First-principles data

Compound; Space group; Case; Theory; Remark; Result; lab value
Na4SnS4; P-421c; (001) surface, 3.5 Å film; HSE06@PBE; -; calculated lowest direct band-gap energy E_dir 3.148 eV; -
TiPtSi2; Pmn2_1; -; PET-MAD-S 1.6 (machine-learned potential); -; K_0 148 GPa; -
SrCdGeTe4; P-42m; (100) facet, 21.0 Å thick; PET-OMat-S+D3(BJ) (machine-learned potential); -; surface energy 0.33 J/m2; -
Zn2SnSiN4; I-4; -; DFT (PBE); -; average volume per atom 12.1 A^3/atom; -
ScInN2; P4/mmm; -; DFT (PBE); -; "calculated maximum bandgap in the neighbourhood of the Fermi energy 0.414 eV; calculated HOMO-LUMO energy gap ΔE_HL 0.414 eV"; -
SnCu; -; thin (10-10)-oriented layer, ca. 7 Å thick, outermost tin exchanged for bismuth; DFT (PBEsol); doubtful; density of electronic states g(E) within roughly 0.2 eV on either side of the Fermi level 0.284 states/eV per atom; -
CdSn5O6; Pmm2; atomically thin sheet, 2-layer stack; PBE+D3(BJ); -; calculated E_gap 0.38 eV; -
Pd4SeO3; I-42m; -; DFT (PBEsol); -; "calculated density 8.021 g/cm^3; average distance from each atom to its closest neighbor 2.092 Å; lattice parameter along the a axis 4.468 Å; lattice constant c 11.46 Å; average distance between O and its 4 nearest neighbours 2.093 Å; average distance between Se and its 4 nearest neighbours 2.265 Å"; -
Y2Sc2InN5; C2/m; -; PET-MAD-S 1.6+D3(BJ) (machine-learned potential); -; E_form -1.73 eV atom⁻¹; -
Sb3In2; P-3m1; (10-11) facet, 10.7 Å thick; DFT (PBE); -; "average distance from each atom to its closest neighbor 2.991 Å; film thickness measured between the outermost atomic centers 9.414 Å; smallest interatomic separation 2.880 Å"; -
PdNiGaAs; Pmn2_1; -; PET-MAD-S 1.6 (machine-learned potential); -; average volume per atom 14.8 A^3/atom; -
ZrO2; P42/nmc; (100) surface, 10.8 Å film; DFT (PBEsol); -; "average distance from each atom to its closest neighbor 2.027 Å; film thickness measured between the outermost atomic centers 9.396 Å; smallest interatomic separation 1.994 Å"; -
Ga4TeSeS2; -; atomically thin sheet; vdW-DF; doubtful; electron affinity (EA) 3.82 eV; -
TiMoCoAu; P4mm; (110) facet, 6.7 Å thick; DFT (PBEsol); -; density of electronic states g(E) within roughly 0.2 eV on either side of the Fermi level 1.287 states/eV per atom; -
BiSb3Se4Te2; Pm; atomically thin sheet, 2-layer stack; PBE+D3(BJ); -; "average distance from each atom to its closest neighbor 2.853 Å; out-of-plane distance between the outermost atoms 16.84 Å; average interlayer spacing 9.626 Å"; -
ZnSiO3; Cm; neutral O vacancy (site 1 of 6), 40-atom cell, from the pure elements; DFT (r2SCAN); doubtful: it relaxed to a cell whose proportions differ from the given one's by over 8%; formation energy E_f 5.78 eV; -
TiNi; P4/mmm; -; DFT (PBEsol); -; "density of electronic states g(E) within roughly 0.4 eV on either side of the Fermi level 1.341 states/eV per atom; free-carrier plasma energy averaged over all directions 6.022 eV; unscreened plasma energy in the basal plane 5.936 eV; intraband plasma frequency ω_p (E ∥ c) 6.189 eV; ρ × λ (directional average) 5.143 10⁻¹⁶ Ω m²; ab-plane ρ × λ 5.256 10⁻¹⁶ Ω m²"; -
ZrSSe; P-3m1; atomically thin sheet, 2-layer stack; DFT (r2SCAN); -; calculated E_gap 0.92 eV; ZrSSe (P-3m1): band gap = 1.46 eV (single crystal, n-type, approximate)
GeSi2N4; Cc; neutral native Si interstitial, 28-atom supercell, referenced to the pure elements; RPBE; doubtful: it includes the strain energy of another functional's geometry; formation energy E_f 7.58 eV; -
NaMoO2; R-3m; (11-20) facet, 4.2 Å thick; DFT (PBEsol); -; work function 2.45 eV; -
α-PbF2; -; (001) facet, 15.7 Å thick; HSE06@PBE; -; calculated E_gap 5.65 eV; bulk PbF2 (phase not stated): band gap = 5.8 eV (300 K)
KReO4; C2/c; -; DFT (PBEsol); -; "lattice parameter along the a axis 8.081 Å; unit-cell parameter b 12.49 Å; lattice constant c 5.714 Å"; -
Ti2TaNbCo12; I4/mmm; -; DFT (PBEsol); -; "density of electronic states g(E) within roughly 0.4 eV on either side of the Fermi level 1.201 states/eV per atom; ΔH_mix relative to TiTaCo6 (P4/mmm) and TiNbCo6 (P4/mmm) 0.083 meV per atom"; -
YB4; P4/mbm; (100) facet, 3.5 Å thick; DFT-LDA; -; surface energy 2.41 J/m2; -